vimsite (CaB<sub>2</sub>O<sub>6</sub>H<sub>4</sub>) by evGW0 from r2SCAN => E<sub>g</sub>^dir (evGW₀) 9.62 eV